Simulation summary

We ran r2SCAN+D3(BJ)-ATM on a neutral interstitial H atom (H_i) in AuCu5Sn4 (P1) (30-atom cell, from the pure elements) and found that its formation enthalpy is 0.60 eV.
When a neutral Nb vacancy defect (Va_Nb) (site 1 of 2) in Nb3V2N5 (P-6m2) (40-atom cell, from the pure elements) is calculated with optB88-vdW (remark: doubtful: it includes the strain energy of another functional's geometry), the formation enthalpy is 3.59 eV.
We ran PET-OMat-S (machine-learned potential) on a neutral Hf vacancy defect (v_Hf) in HfSb2 (hafnium diantimonide) (P4/nmm) (24-atom cell, Sb-rich) and found that its formation enthalpy is 1.28 eV.
We ran PET-MAD-S 1.6 (machine-learned potential) on a neutral K vacancy defect (v_K) in K2HfTaO6 (Fm-3m) (40-atom cell, from the pure elements) and found that its formation enthalpy is 5.22 eV.